Calculated properties

ordered AlSb0.5As0.5 [P-4m2], Mg incorporated on the Al sublattice, chemically ordered alloy; DD-RSH-CAM (remark: spin-orbit coupling matters here, and is left out; may be too deep; not converged with the cell's size; this method missed its lab check); (0/-1) defect level above the top of the valence band 0.36 eV; (0/-1) defect level below the bottom of the conduction band 1.06 eV
Rh(CH2CHCH2)(CO)2 adsorbed on Si-terminated MnP-type RhSi(011) (axes b < a < c) precovered with 3.8 CH2CHCH2 per nm², cell cross-section 1.58 nm^2; optB88-vdW//rev-vdW-DF2 (remark: the same calculation in rev-vdW-DF2 missed its lab check on clean surfaces; the layer has a lower arrangement that the search missed); Ead (negative = bound) -1.63 eV; ΔΔE_ads vs. clean surface (positive = weaker binding) 1.11 eV
ordered ZnSe0.25S0.75 [P-43m], interstitial Ti, chemically ordered alloy; r2SCAN with HSE06 band edges (remark: a lower state may be missing); ZPL energy for hole capture by the +1 charge state 1.71 eV; reorganization energy for hole capture by the q = +1 defect 0.30 eV; avg. phonon energy (h⁺ capture at q = +1) 31 meV; Huang–Rhys factor S (lower bound, hole capture, q = +1) 9.6; classical activation barrier to radiationless hole capture at a centre of charge +1 1.70 eV; emission FWHM at 300 K for hole capture in charge state +1 0.31 eV
wurtzite AlN, pair made of Zr incorporated on the Al sublattice and interstitial H, charge 0, Cs symmetry, local vibrational mode: the highest of 3, mainly a stretch of Zr-H; r2SCAN; harmonic frequency shift on replacing the defect's hydrogen with deuterium -532.6 cm^-1; H/D wavenumber ratio in the harmonic approximation on deuteration of the defect 1.402
amorphous InGaZnO_x (In/Ga/Zn molar ratio 2/3/1), Ga atom (bonded to 5 O at 1.81 to 2.06 Å), pristine structure from quench run 6; r2SCAN with semicore states (remark: such values missed their lab check; a learned potential made the glass); ⁷¹Ga C_Q -39.3 MHz
Langmuir–Hinshelwood step MoCl4* + Si* → MoCl3* + SiCl* on Si-precovered (8.9 Si per nm²), Si-terminated Mo3Si(110), cell cross-section 1.35 nm^2; harmonic transition-state theory on r2SCAN+rVV10//rev-vdW-DF2 (remark: the same calculation in rev-vdW-DF2 missed its lab check on clean surfaces' barriers; may be too fast, as any rise to the separated fragments isn't counted); log10(kf/s⁻¹) at 200 °C, per site at unit coverages 4.9; log10(kf/s⁻¹) at 300 °C, per site at unit coverages 6.3; log10(kf/s⁻¹) at 400 °C, per site at unit coverages 7.3
rhombohedral YOF, As incorporated on the O sublattice; r2SCAN with HSE06 band edges (remark: a charge may not be stable; this method missed its lab check on levels); ZPL energy for hole capture by the -1 charge state 3.38 eV; reorganization energy for hole capture by the q = -1 defect 0.99 eV; avg. phonon energy (h⁺ capture at q = -1) 49 meV; Huang–Rhys factor S (lower bound, hole capture, q = -1) 20.1; classical activation barrier to radiationless hole capture at a centre of charge -1 1.44 eV; emission FWHM at 300 K for hole capture in charge state -1 0.60 eV
monatomic chlorine adsorbed on the Si-terminated (112) facet of tetragonal-phase WSi2 after adsorption of 12.9 oxygen atoms per square nanometer, cell cross-section 1.24 nm^2; rev-vdW-DF2 (remark: this method missed its lab check on clean surfaces; the surface itself rearranges; may include a further rebuilding of the surface); Ead (negative = bound) -3.70 eV; ΔΔE_ads vs. clean surface (positive = weaker binding) 0.12 eV
Pca2₁ Hf0.75Zr0.25O2 with 6.25% Mg on cation sites, compensated by vacancies on 3.12% of O sites, no applied stress, random alloy modelled by one Hf23Zr7Mg2O62 SQS, single-domain, axis convention: 1 the longest axis, 3 parallel to P on the fluorite-referenced branch; PBEsol (remark: not checked against measurements); piezoelectric strain constant d33 -1.1 pm/V; piezoelectric strain constant d31 -1.0 pm/V; piezoelectric strain constant d32 -2.1 pm/V; piezoelectric strain constant d15 -0.1 pm/V; piezoelectric strain constant d24 9.2 pm/V; effective d33,f of a film clamped by its substrate, along c -2.13 pm/V
ordered In0.25Al0.75P [P-43m], interstitial K, chemically ordered alloy; DD-RSH-CAM; shortest K–Al bond length, q = +1 2.68 angstrom
neodymium-doped TiO2 anatase (2 Nd in place of titanium and 1 vacant oxygen site in 16 formula units), most stable configuration found, fully relaxed cell, P1 symmetry, ideal anatase axes with a ≤ b; PBEsol (remark: not checked against measurements; the anatase cell is partly reconstructed; functionals give different space groups); maximum absolute deviation of the lattice angles α, β, γ from 90° 1.7 degrees
gaseous H2S2, name: disulfane; binary-encounter-Bethe (BEB) theory on G0W0 levels//ωB97X-D3(BJ) (remark: not checked against measurements); total ionisation cross section σ_ion for 12 eV electrons 0.629 Å²; total ionisation cross section σ_ion for 15 eV electrons 1.83 Å²; total ionisation cross section σ_ion for 20 eV electrons 3.94 Å²; total ionisation cross section σ_ion for 30 eV electrons 6.61 Å²; total ionisation cross section σ_ion for 50 eV electrons 8.38 Å²; total ionisation cross section σ_ion for 70 eV electrons 8.47 Å²
gaseous OsOF2, name: difluorooxoosmium; binary-encounter-Bethe (BEB) theory on G0W0 levels//ωB97X-D3(BJ) (remark: not checked against measurements); ionization rate constant Kiz for Maxwellian electrons at Te = 2 eV 1.7e-16 m³/s; ionization rate constant Kiz for Maxwellian electrons at Te = 3 eV 1.4e-15 m³/s; ionization rate constant Kiz for Maxwellian electrons at Te = 5 eV 9.2e-15 m³/s; ionization rate constant Kiz for Maxwellian electrons at Te = 10 eV 5.2e-14 m³/s
the reaction Cu(hfac)2* → Cu(hfac)* + hfac* on Al-terminated θ-CuAl2(001) precovered with 10.9 H per nm², 1.83 nm² cell, hfac: hexafluoroacetylacetonate; RPBE//rev-vdW-DF2 (remark: the saddle has no imaginary mode on a rigid slab; the surface itself rearranges; the layer rearranges into a higher form than its reference, and a lower one may exist); transition-state energy relative to the gas-phase reactant -0.94 eV; ΔETS relative to the clean surface (gas-phase reference for both) 2.05 eV
(101) surface of α-cristobalite SiO2 with a single-silanol density of 4.9 nm⁻², etch step (*O)SiF(CH3)2 + HF(g) → *OH + SiF2(CH3)2(g) (HF breaking the last Si-O back bond), supercell cross-section 1.63 nm²; HSE06-D3(BJ)//r2SCAN+rVV10 with a ωB97M-V cluster correction (remark: r2SCAN+rVV10 missed its lab check on barriers); activation barrier relative to the adsorbed reactants 1.30 eV; energy of the transition state with respect to the infinitely separated reactants 0.66 eV; reverse activation barrier with respect to the adsorbed final state 1.13 eV
adsorbed BF2 on Rh(100); r2SCAN+rVV10//rev-vdW-DF2 (remark: the same calculation in rev-vdW-DF2 missed its lab check); reaction energy to form it from the gases HF, BH3 and H2 -3.94 eV
C on Ga's site with added H near the interface of Al2O3 on cation-terminated In0.5Ga0.5As(001), 2.9 Å into the In0.5Ga0.5As from interface 1, the upper cation-terminated (001) face of In0.5Ga0.5As against Al2O3; HSE06 (remark: one site in one model; one charge is only metastable; includes a wider rearrangement of the stack; this method missed its lab check); energy of the -1/-2 transition level relative to the valence-band edge of In0.5Ga0.5As 0.68 eV
zircon-type HfSiO4, pair made of N incorporated on the O sublattice and Ti incorporated on the Hf sublattice, charge +1, atom: O with 1 N at 1.51 Å, 1 Si at 1.73 Å and 1 Ti at 2.05 Å, 1.5 Å from the defect; r2SCAN; ground-state Bader charge of O -1.04 e; O Bader charge variation ΔQ with respect to the perfect lattice 0.44 e
defect complex of an oxygen vacancy and an added nitrogen atom near the a-Al2O3/a-InGaZnO4 heterointerface, at a depth of 1.5 Å in amorphous InGaZnO4 from interface 1; HSE06 (remark: one site in one model; the passivant doesn't stay bonded at the defect; the defect moves or rebonds away from this site; a nearby site is lower; a lower state of another sort isn't counted; includes a wider rearrangement of the stack; its depth differs with its charge; this method missed its lab check); +5/+4 trap level above the valence band edge of amorphous InGaZnO4 1.59 eV
amorphous In-Zn oxide (In:Zn = 1:2), O atom (bonded to 1 In and 3 Zn; 3.04 Å from the defect) at interstitial H (charge -1; as a hydroxyl; nearest metals Zn at 2.3 Å, Zn at 2.5 Å, In at 2.6 Å, In at 2.6 Å and In at 2.8 Å); r2SCAN (remark: such values missed their lab check; a learned potential made the glass; it may ionize in a larger cell; metals trap two of the electrons, and in HSE06 such forms are almost never as stable as charge +1; includes a lasting rearrangement of the glass); C_Q (e²qQ/h) of ¹⁷O -1.94 MHz; electric-field-gradient (EFG) asymmetry η 0.58
SiH3* dissociation to SiH2* + H* over Si-terminated HfSi(210) (lattice constants b < c < a); harmonic transition-state theory on RPBE//rev-vdW-DF2; log10 k_fwd (s⁻¹) at 200 °C 11.0; log10 k_fwd (s⁻¹) at 300 °C 11.4; log10 k_fwd (s⁻¹) at 400 °C 11.6; log10 of the site-normalized backward rate constant in s⁻¹ at unit coverages, 300 °C 11.5
baddeleyite-type HfO2, pair made of In incorporated on the Hf sublattice and interstitial H, spin magnetic moments of 1 and 0 μB in charge states -1 and -2, respectively, metastable in charge state -2; DD-r2SCAN (remark: one charge is never the lowest (negative U); the pair isn't bound at some charges); configuration-coordinate difference ΔQ between the q = -1 and q = -2 equilibrium geometries 2.32 amu^½ Å; maximum displacement of any atom between the q = -1 and q = -2 geometries 0.12 angstrom
hydroxylated α-Al2O3(0001) (15.3 bridging OH nm⁻²), reaction O-H* + AlH3(NMe3) → O-AlH2(NMe3)* + H2 (first ligand exchange), slab area 1.37 nm² per cell; transition-state theory on HSE06-D3(BJ)//r2SCAN+rVV10 (remark: r2SCAN+rVV10 missed its lab check on barriers; a higher saddle may lie on the way); common logarithm of the rate coefficient in s⁻¹ for reaction from the adsorbed state at T = 100 °C 3.4; common logarithm of the rate coefficient in s⁻¹ for reaction from the adsorbed state at T = 200 °C 5.4; common logarithm of the rate coefficient in s⁻¹ for reaction from the adsorbed state at T = 300 °C 6.6; common logarithm of the rate coefficient in s⁻¹ for reaction from the adsorbed state at T = 400 °C 7.6
CoCp2 adsorbed on bare Pt(111), undissociated, 0.94 molecules/nm²; r2SCAN+rVV10 (remark: partly dissociated, with a bond stretched by over 18%); E_def(surface) 0.75 eV; ΔE_def of the adsorbate 8.67 eV; interaction energy of adsorbate and substrate frozen in their adsorbed geometries -12.50 eV; E_ads,nl (nonlocal dispersion part of the adsorption energy) -1.17 eV